r²SCAN gives the (010) surface of Hf3Cu4Ga4 in Immm an E_surf of 1.80 J m-2.
r2SCAN+rVV10 predicts that HfGeSe3 in Pnma has an E_form of -1.01 eV per atom.
r2SCAN+rVV10, against HSE06's band edges predicts that the point defect Mn_Ga in InGa₂As₃ in Cc, monoclinic has an acceptor energy level E_A measured from the top of the valence band of 0.20 eV and a depth of the defect's deepest level from the nearer band edge of 0.20 eV.
r²SCAN predicts that a (001)-oriented La₅CS₄ surface in I4/m, tetragonal (remark: on (001), next to La, at a higher saddle than the lowest, with the bond at 1.18 Å) has an energy of the N₂ dissociation transition state with the r2SCAN functional of -0.14 eV.